| crystal | symmetry | theory | result |
|---|---|---|---|
| tetragonal ZnNiMn₂ | P4mm, no. 99 | DFT (r2SCAN) | imaginary part of the interband dielectric function at 0.5 eV 22; imaginary part of the interband dielectric function at 0.75 eV 32; imaginary part of the interband dielectric function at 1 eV 21; imaginary part of the interband dielectric function at 1.25 eV 29; imaginary part of the interband dielectric function at 1.5 eV 23; imaginary part of the interband dielectric function at 2 eV 22 |
| tetragonal AuCuSc₂ | P4/mmm, no. 123 | DFT (r2SCAN) | imaginary part of the interband dielectric function at 3 eV 7.1; imaginary part of the interband dielectric function at 5 eV 8.4 |
| hexagonal Zr₃BaN₄ | P6₃/mmc, no. 194 | DFT (r2SCAN) | imaginary part of the interband dielectric function at 0.5 eV 14; imaginary part of the interband dielectric function at 0.75 eV 24; imaginary part of the interband dielectric function at 1 eV 20; imaginary part of the interband dielectric function at 1.25 eV 11; imaginary part of the interband dielectric function at 1.5 eV 5.5; imaginary part of the interband dielectric function at 2 eV 1.3 |
| rhombohedral UN (uranium mononitride) | R3̄m, no. 166 | DFT (r2SCAN) | imaginary part of the interband dielectric function at 3 eV 6.5; imaginary part of the interband dielectric function at 5 eV 9.7 |
| cubic Zn₄FeTi | F4̄3m, no. 216 | DFT (r2SCAN) | imaginary part of the interband dielectric function at 3 eV 10; imaginary part of the interband dielectric function at 5 eV 15 |
| tetragonal Ga₂MnV | P4/mmm, no. 123 | DFT (r2SCAN) | imaginary part of the interband dielectric function at 3 eV 15; imaginary part of the interband dielectric function at 5 eV 13 |
| tetragonal Ir₆MnV | P4/mmm, no. 123 | DFT (r2SCAN) | imaginary part of the interband dielectric function at 3 eV 29; imaginary part of the interband dielectric function at 5 eV 8.7 |
| monoclinic AuGe₂S₂ | C2/m, no. 12 | r2SCAN+rVV10 | imaginary part of the interband dielectric function at 0.5 eV 9.4; imaginary part of the interband dielectric function at 0.75 eV 11; imaginary part of the interband dielectric function at 1 eV 8.4; imaginary part of the interband dielectric function at 1.25 eV 5.0; imaginary part of the interband dielectric function at 1.5 eV 6.7; imaginary part of the interband dielectric function at 2 eV 9.8 |
| Ni6Cu5Sb | P2/m | DFT (r2SCAN) | imaginary part of the interband dielectric function at 3 eV 10; imaginary part of the interband dielectric function at 5 eV 7.1 |
| tetragonal Al₂Rh₃Sc | P4/mmm, no. 123 | DFT (r2SCAN) | imaginary part of the interband dielectric function at 3 eV 11; imaginary part of the interband dielectric function at 5 eV 12 |
| tetragonal Ca₁₀Sb₄O₃ | I4/mmm, no. 139 | DFT (r2SCAN) | imaginary part of the interband dielectric function at 0.5 eV 25; imaginary part of the interband dielectric function at 0.75 eV 13; imaginary part of the interband dielectric function at 1 eV 8.9; imaginary part of the interband dielectric function at 1.25 eV 3.7; imaginary part of the interband dielectric function at 1.5 eV 1.5; imaginary part of the interband dielectric function at 2 eV 1.0 |
| orthorhombic Nb₂ScC₃ | Pnma, no. 62 | DFT (r2SCAN) | imaginary part of the interband dielectric function at 0.5 eV 75; imaginary part of the interband dielectric function at 0.75 eV 29; imaginary part of the interband dielectric function at 1 eV 15; imaginary part of the interband dielectric function at 1.25 eV 11; imaginary part of the interband dielectric function at 1.5 eV 9.8; imaginary part of the interband dielectric function at 2 eV 12 |
| monoclinic SnLa₄As₂Se | P2/m, no. 10 | r2SCAN+rVV10 | imaginary part of the interband dielectric function at 3 eV 8.1; imaginary part of the interband dielectric function at 5 eV 8.2 |
| orthorhombic Al₄PdNiSr₂ | Amm2, no. 38 | DFT (r2SCAN) | imaginary part of the interband dielectric function at 3 eV 10; imaginary part of the interband dielectric function at 5 eV 4.6 |
| orthorhombic Au₅CuPd | Cmmm, no. 65 | DFT (r2SCAN) | imaginary part of the interband dielectric function at 0.5 eV 60; imaginary part of the interband dielectric function at 0.75 eV 29; imaginary part of the interband dielectric function at 1 eV 17; imaginary part of the interband dielectric function at 1.25 eV 14; imaginary part of the interband dielectric function at 1.5 eV 13; imaginary part of the interband dielectric function at 2 eV 12 |
| cubic InNbNi₂ | Fm3̄m, no. 225 | DFT (r2SCAN) | imaginary part of the interband dielectric function at 0.5 eV 33; imaginary part of the interband dielectric function at 0.75 eV 34; imaginary part of the interband dielectric function at 1 eV 28; imaginary part of the interband dielectric function at 1.25 eV 17; imaginary part of the interband dielectric function at 1.5 eV 12; imaginary part of the interband dielectric function at 2 eV 20 |
| monoclinic Cu₄PdGe | C2/m, no. 12 | DFT (r2SCAN) | imaginary part of the interband dielectric function at 3 eV 9.5; imaginary part of the interband dielectric function at 5 eV 7.0 |
| monoclinic SnBa₄TeBr₂ | P2/m, no. 10 | r2SCAN+rVV10 | imaginary part of the interband dielectric function at 3 eV 3.3; imaginary part of the interband dielectric function at 5 eV 4.8 |
| Pd5BiSb | P4/mmm | DFT (r2SCAN) | imaginary part of the interband dielectric function at 3 eV 11; imaginary part of the interband dielectric function at 5 eV 6.1 |
| monoclinic IrNi₃Hf₄ | Pm, no. 6 | DFT (r2SCAN) | imaginary part of the interband dielectric function at 0.5 eV 77; imaginary part of the interband dielectric function at 0.75 eV 50; imaginary part of the interband dielectric function at 1 eV 36; imaginary part of the interband dielectric function at 1.25 eV 28; imaginary part of the interband dielectric function at 1.5 eV 24; imaginary part of the interband dielectric function at 2 eV 22 |
| orthorhombic Pd₂IrY₅ | Pbam, no. 55 | DFT (r2SCAN) | imaginary part of the interband dielectric function at 3 eV 10; imaginary part of the interband dielectric function at 5 eV 6.3 |
| V7Ge | Pm-3 | DFT (r2SCAN) | imaginary part of the interband dielectric function at 0.5 eV 117; imaginary part of the interband dielectric function at 0.75 eV 97; imaginary part of the interband dielectric function at 1 eV 73; imaginary part of the interband dielectric function at 1.25 eV 48; imaginary part of the interband dielectric function at 1.5 eV 34; imaginary part of the interband dielectric function at 2 eV 31 |
| tetragonal Fe₂Si (diiron silicide) | P4/mmm, no. 123 | DFT (r2SCAN) | imaginary part of the interband dielectric function at 0.5 eV 28; imaginary part of the interband dielectric function at 0.75 eV 34; imaginary part of the interband dielectric function at 1 eV 30; imaginary part of the interband dielectric function at 1.25 eV 23; imaginary part of the interband dielectric function at 1.5 eV 25; imaginary part of the interband dielectric function at 2 eV 23 |
| hexagonal SnFe₃Sc₂ | P6₃/mmc, no. 194 | DFT (r2SCAN) | imaginary part of the interband dielectric function at 0.5 eV 40; imaginary part of the interband dielectric function at 0.75 eV 47; imaginary part of the interband dielectric function at 1 eV 46; imaginary part of the interband dielectric function at 1.25 eV 39; imaginary part of the interband dielectric function at 1.5 eV 34; imaginary part of the interband dielectric function at 2 eV 19 |
| rhombohedral Mg₉La₂Sr | R3̄m, no. 166 | DFT (r2SCAN) | imaginary part of the interband dielectric function at 3 eV 7.5; imaginary part of the interband dielectric function at 5 eV 2.7 |
| tetragonal BiSnIn₅ | P4/mmm, no. 123 | DFT (r2SCAN) | imaginary part of the interband dielectric function at 3 eV 8.1; imaginary part of the interband dielectric function at 5 eV 2.0 |
| hexagonal Ti₅As₃N | P6₃/mcm, no. 193 | DFT (r2SCAN) | imaginary part of the interband dielectric function at 3 eV 14; imaginary part of the interband dielectric function at 5 eV 10 |
| tetragonal VYGe | P4/nmm, no. 129 | DFT (r2SCAN) | imaginary part of the interband dielectric function at 0.5 eV 16; imaginary part of the interband dielectric function at 0.75 eV 18; imaginary part of the interband dielectric function at 1 eV 21; imaginary part of the interband dielectric function at 1.25 eV 23; imaginary part of the interband dielectric function at 1.5 eV 21; imaginary part of the interband dielectric function at 2 eV 21 |
| Ru2RhGa3 | P4/mmm | DFT (r2SCAN) | imaginary part of the interband dielectric function at 3 eV 13; imaginary part of the interband dielectric function at 5 eV 5.6 |
| hexagonal SnZn₂Ba₂Si | P6̄m2, no. 187 | DFT (r2SCAN) | imaginary part of the interband dielectric function at 0.5 eV 10; imaginary part of the interband dielectric function at 0.75 eV 11; imaginary part of the interband dielectric function at 1 eV 7.9; imaginary part of the interband dielectric function at 1.25 eV 23; imaginary part of the interband dielectric function at 1.5 eV 18; imaginary part of the interband dielectric function at 2 eV 12 |
| tetragonal AuRhY₂C | P4/mmm, no. 123 | DFT (r2SCAN) | imaginary part of the interband dielectric function at 0.5 eV 49; imaginary part of the interband dielectric function at 0.75 eV 19; imaginary part of the interband dielectric function at 1 eV 16; imaginary part of the interband dielectric function at 1.25 eV 16; imaginary part of the interband dielectric function at 1.5 eV 16; imaginary part of the interband dielectric function at 2 eV 14 |
| Tm3Ru | Pnma | DFT (r2SCAN) | imaginary part of the interband dielectric function at 3 eV 16; imaginary part of the interband dielectric function at 5 eV 5.6 |